Calculated properties

- chromium tantalate (No. 65), (001)-plane biaxial strain: -1%: MACE-MPA-0 (machine-learned potential) V/N 11.1 Å³/atom
- TiVO4 (No. 44): vdW-DF electronic density of states near the Fermi level (within about 0.2 eV) 0.339 states/eV per atom, largest on-site spin moment 1.000 μB